Calculated properties

formula & symmetry & case & method & remark & result \\
\hline
reduced-density amorphous InGaZnO$_4$ (ρ = 4.75 g cm⁻³) & - & Zn atom (bonded to 4 O; 3.66 Å from the defect) at interstitial H (charge -1; as a hydroxyl; nearest metals Ga at 2.5 Å, Zn at 2.7 Å, In at 2.8 Å, In at 3.1 Å and In at 3.1 Å) & r2SCAN & not checked against measurements; a learned potential made the glass; metals trap two of the electrons, and in HSE06 such forms are almost never as stable as charge +1; includes a lasting rearrangement of the glass; without the cell's charged background, about 0.2 eV higher per unit of positive charge; with the core hole its sign may differ & initial-state Zn 1s core-level binding energy shift relative to the Zn average in the defect-free film 0.64 eV; defect-induced initial-state shift in the Zn 1s binding energy of the same atom 0.38 eV \\
gaseous NiF2 & - & - & PBE0-D3(BJ) & - & energy of the broken-symmetry singlet relative to the triplet 60.7 kJ mol⁻¹ \\
α-cristobalite SiO2(101) with 4.9 single silanols per nm² & - & band of the rock of CH3 bonded to O (6 modes per cell) at the reacting site after the step O-H* + Hf(OMe)4 → O-Hf(OMe)3* + MeOH, 1.6 nm² cell & r²SCAN+rVV10 & not checked against measurements; the product may have lower forms & I$_{IR}$ per cell (E ⊥ surface) 8.4 km/mol \\
an O vacancy in a stack of amorphous SiO2 between Mo(110) electrodes with 1.8 more O per nm² & - & 1.6 Å from the electrode's outer plane at interface 2, at a site bonded to 3 Mo + 1 Si, 8.9×10¹³ per cm² & HSE06 & one site in one model; only metastable here & ΔN$_{Bader}$ of the electrode due to the defect (positive for electrons gained) 0.46 \\
C2H6 adsorbed on bare InP(110) & - & coverage 0.68 per nm², intact & r²SCAN+rVV10 & this method missed its lab check & E$_{slab}$+ads − E$_{slab}$ − E$_{ads}$,free -0.31 eV \\
HfO2 on Ga-terminated GaAs(001) & - & model's 8 O atoms bonded to two Ga and one Hf in the amorphous HfO2 in a stack & PBEsol on HSE06 geometries & atoms' shifts narrowly missed their lab check; one small model of the interface & mean initial-state O 1s BE shift vs. the mean line inside the a-HfO$_2$ 0.43 eV; minimum O 1s binding-energy shift in the initial-state approximation, referenced to the mean line inside the amorphous HfO$_2$ layer 0.05 eV; maximum O 1s binding-energy shift in the initial-state approximation, referenced to the mean in the amorphous HfO$_2$ interior 0.74 eV \\
an N vacancy near the interface of Si2N2O on Si(001) & - & 4.6 Å into the amorphous Si2N2O from interface 2, at a site bonded to 3 Si & HSE06 & one site in one model; one charge is only metastable; this method missed its lab check & thermodynamic transition level ε(+1/-1) relative to the valence band maximum of amorphous Si$_2$N$_2$O 2.99 eV; energy from the +1/-1 transition level up to the amorphous Si$_2$N$_2$O CBM 2.02 eV \\
bare monoclinic HfO2(-111) & - & ordered monolayer of the phosphonic acid C11H25O3P (R-PO(OH)2 → RPO3H* + H*, R = undecyl, H* on a surface anion) & r²SCAN+rVV10 on rev-vdW-DF2 geometries & this kind of calculation missed its lab check; at one density or more, a proton has passed between the heads, so the equation gives their average form; at one density or more, protons moved, so the layer isn't quite the equation's product & preferred areal density based on per-molecule energy (2.29 versus 4.58) 2.29 molecules/nm² \\
aqueous conversion of [TiF2(H2O)4]²⁺ (octahedral, singlet) to [TiF2(H2O)5]²⁺ (pentagonal bipyramidal, singlet) & - & equation balanced using liquid H2O & PBE0-D3(BJ)/SMD//B3LYP-D4 with no outer waters & not checked against measurements & standard free energy change ΔG° at 25 °C 28.0 kJ mol⁻¹ \\
gaseous SnCl3(NHtBu)⁻ & - & doublet, anion of: (tert-butylamido)trichlorotin & ωB97X-D3(BJ) & - & shortest distance from the central tin atom to a ligand chlorine atom 2.436 Å; longest center-to-ligand Sn–Cl distance 2.536 Å; distance between Sn and N 2.034 Å; smallest ∠(Cl–Sn–Cl) 102 deg; maximum bond angle θ(Cl-Sn-Cl) 146 deg; minimum bond angle θ(Cl–Sn–N) 90 deg \\
a parallel bilayer of MoSi2N4 sliding from AbBcBbA BcCaCcB to AbBcBbA CaAbAaC stacking & - & sites lettered from the bottom, anions in capitals & r²SCAN+rVV10 & not checked against measurements & electrostatic potential step change (top − bottom, in vacuum) -258.7 mV; half the magnitude of the change in 2D out-of-plane polarization on switching 1.145 pC/m; interlayer binding energy per unit area 26.52 meV/Å²; sliding energy barrier 12.50 meV per unit cell; interlayer sliding barrier per unit area 1.727 meV/Å²; peak interlayer shear stress τ$_{max}$ 520 MPa \\
interstitial H in amorphous In-Ga oxide (In:Ga = 1:2) & - & charge +1, as a hydroxyl whose O is bonded to Ga at 1.98 Å, In at 2.16 Å, In at 2.51 Å, with the next O 1.65 Å from H & r2SCAN & a learned potential made the glass; this method's wavenumbers just missed their lab check & harmonic wavenumber of the O–H stretching mode 2982 cm⁻¹; O–H bond distance 1.002 Å; q$_{Bader}$(H) 0.62 e \\
Si & Fd$\bar{3}$m & recoiling Si atom, [-0.6 1 -0.49] recoil in a 144-atom cell at 0 K, 4-fold Si coordination, launched 18° from the vector to a bonded neighbour, initial line of flight passing 0.7 Å from the Si atom 2.2 Å ahead & r²SCAN molecular dynamics & not checked against measurements; may be too low, as the damage wasn't relaxed; from the kinematics of one head-on collision with a free atom & threshold H ion energy for any lasting displacement damage 102 eV; threshold He ion energy for any lasting displacement damage 31.4 eV; threshold B ion energy for any lasting displacement damage 17.1 eV; threshold F ion energy for any lasting displacement damage 14.2 eV; threshold Ar ion energy for any lasting displacement damage 14.1 eV; threshold As ion energy for any lasting displacement damage 17.3 eV \\
short-circuited W(110)/Hf$_{0.5}$Zr$_{0.5}$O$_2$(001)/W(110) capacitor with a polar Pca2_1 film & - & 8 cation planes thick, ordered alloy, bcc W strained to fit the film, abrupt single-domain model, polarization counted from cubic fluorite, with W in place of all the outermost cations and 1 O added for each outermost cation at its top interface, polarized toward the top interface & LDA on r²SCAN+rVV10 geometries & not checked against measurements & internal electric field along the film normal (positive along the polarization) -0.9 MV/cm \\
PFBr + F channel of gas-phase PF$_2$Br dissociation & - & - & r²SCAN-D4//ωB97X-D3(BJ) & not checked against measurements & bond dissociation energy at 0 K 5.16 eV \\
Au_6 cluster on the clean W-terminated WC(0001) surface & - & lowest total energy among the structures sampled, no cluster-surface reaction & r²SCAN+rVV10 & this method missed its lab check; a larger cell may hold a lower, longer shape & energy gain per atom on clustering of isolated adatoms (positive if clustering is favorable) 0.04 eV; energy to remove one atom from the cluster as an isolated adatom 0.12 eV; per-atom energy with the bulk metal as zero -0.38 eV; binding energy per atom relative to free atoms (positive = bound) 4.20 eV; reaction energy for dissociation into adsorbed fragments of 4 and 2 atoms 0.26 eV; reaction energy for dissociation into adsorbed fragments of 3 and 3 atoms 0.36 eV \\
gaseous TeOCl⁻ & - & singlet, anion of: chlorooxotellurium & ωB97X-D3(BJ) & a ground state's spin is unsure & distance between Te and O 1.838 Å; distance between Te and Cl 2.472 Å; Cl-Te-O bond angle 105 deg \\
niobium impurity at the CSL Σ7 (21$\bar{3}$0)[0001] symmetric tilt boundary in close-packed hexagonal ruthenium & - & on a Ru site at a distance of 0.8 Å from the grain boundary plane, 1 solute atom per 0.61 nm² of boundary & r2SCAN & this method missed its lab check & segregation energy relative to a substitutional site in bulk Ru (negative = favorable segregation) -0.58 eV \\
the gas-phase ion-pair formation e⁻ + RuI(CO)3 → RuI(CO)2⁻ + CO⁺ + e⁻ & - & - & B2GP-PLYP-D3(BJ)//ωB97X-D3(BJ) & not checked against measurements & 0 K thermochemical threshold energy 12.25 eV \\
splitting of chemisorbed Ru(C$_2$H$_5$)F$_4$ into adsorbed Ru(C$_2$H$_4$)F$_4$ and a hydrogen adatom on Al-terminated RuAl(100) & - & - & r²SCAN+rVV10//rev-vdW-DF2 & this method puts whole depositions too far uphill & reaction energy at infinite separation of the adsorbed species 0.04 eV \\
bare CoSi2(111), ending in a Si-Co-Si trilayer & - & surface Co atom (bonded to 5 Si, and to O of the adsorbate; 0.5 Å below the adsorbate-free surface's top heavy atom) beside reacted O3 (split into 2 × O (on Si) and O (on Co and Si)), coverage 0.91 per nm² & PBEsol ΔSCF on r²SCAN+rVV10 geometries & its lab check passed, but had no case like this; other products may be lower & Co 2p3/2 CLS relative to the substrate component -0.43 eV \\
lone Ni adatom on the bare (010) face of NiSi (space group No. 62 in the Pnma setting, b shortest) & - & - & transition-state theory on RPBE with r²SCAN+rVV10's prefactor & the same calculation in r2SCAN+rVV10 missed its lab check on barriers; the thin slab distorts; the surface is metastable, as it has a lower form & hopping rate per path in the second easiest direction at 25 °C 6.4e-22 s⁻¹; hopping rate per path in the second easiest direction at 100 °C 4.5e-15 s⁻¹; hopping rate per path in the second easiest direction at 250 °C 2.9e-07 s⁻¹; hopping rate per path in the second easiest direction at 400 °C 0.0062 s⁻¹ \\
Ga dangling bond back-bonded to three N atoms near the interface of Si$_3$N$_4$ on the polar faces of GaN & - & 0.6 Å into the GaN from interface 1, the Ga face, (0001), of GaN against Si3N4, total charge 0, reaction: among the atoms of Ga-H + HF, a step that breaks Ga-H, Ga-F, Si-F and N-H and forms Ga-F and H-H & r2SCAN & one path at one site in one model; a more direct path may be much lower; not checked against measurements & E$_a$ (forward) 1.53 eV; reverse barrier 1.08 eV \\
zinc-blende InAs & F$\bar{4}$3m & $\mathrm{Co_{In}}$ defect & HSE06 & this charge state isn't settled & r$_{min}$(Co–As), charge state q = -1 2.46 Å; off-center distance of the Co dopant, charge state -1 0.05 Å \\
MoOCp adsorbed on Mo(321) & - & - & rev-vdW-DF2 & - & nearest-neighbour distance from adsorbate Mo to surface Mo 2.40 Å; shortest adsorbate-to-substrate C–Mo bond distance 2.18 Å; shortest adsorbate-to-substrate O–Mo bond distance 2.02 Å; d_Mo–C of the adsorbed species 2.55 Å; length of the longest C-C bond within the adsorbed species 1.49 Å; d_Mo–O of the adsorbed species 2.09 Å \\
the reaction cyclo[C(CH3)(O)CHCHCHCH]* → CH3C(O)CHCHCHCH* on Rh(111) & - & - & rev-vdW-DF2 & not checked against measurements & reaction energy at infinite separation of the adsorbed species -0.39 eV \\
zircon-type ZrSiO$_4$ & - & $\mathrm{La_{Zr}}$ defect, most favourable atomic arrangement for each defect charge & HSEsol & not checked against measurements & trace of the relaxation volume tensor for q = +1, E$_F$ at the VBM 17.9 Å^3; V$_{rel}$ (q = +1, E$_F$ = CBM) 21.9 Å^3 \\
β-Si$_3$N$_4$ & - & $\mathrm{Fe_{Si}}$ defect, charge 0, spin 2, about Cs symmetry, nucleus: Si with 4 N at 1.73 Å, 3.05 Å from the atom with the most spin & r²SCAN on HSE06 geometries & the ground state is unsure; the isotropic part lacks core polarization & ²⁹Si Fermi contact term -3.45 MHz; anisotropic ²⁹Si hyperfine constant b (A∥ = a + 2b) -0.61 MHz \\
CN/IrAl(110) with mixed Al/Ir termination & - & - & rev-vdW-DF2 & - & shortest adsorbate-to-substrate C–Ir bond distance 1.95 Å; shortest adsorbate-to-substrate C–Al bond distance 2.21 Å; shortest adsorbate-to-substrate N–Al bond distance 2.14 Å; d_C–N of the adsorbed species 1.20 Å \\
transition state of the gas-phase reaction HfCpCl3 + Si(OH)2(OSiH3)2 → Hf(OSi(OH)(OSiH3)2)Cl3 + CpH & - & singlet path; second reactant: a molecular model of a geminal silanol; surface modeled: silica & ωB97X-D3(BJ) & another of the model's groups binds in the highest saddle, which may lie too low & imaginary frequency ν‡ (absolute value) 1317 cm⁻¹; Hf–O bond length (additional bond between the reactants) 2.37 Å; Mayer bond order of the additional Hf–O bond between the two reactants 0.27; Hirshfeld fragment charge (first reactant) -0.06 e \\
gaseous CoI & - & name: cobalt monoiodide & PBE0-D3(BJ)//ωB97X-D3(BJ) & not checked against measurements; a ground state's spin is unsure & adiabatic electron affinity (EA_a) 1.55 eV \\
aniline adsorbed on clean Ir(111) & - & molecular adsorbate, areal density 0.98 nm⁻² & r²SCAN+rVV10 & - & net Bader charge of the adsorbate -0.09 e; work function shift upon adsorption -1.79 eV \\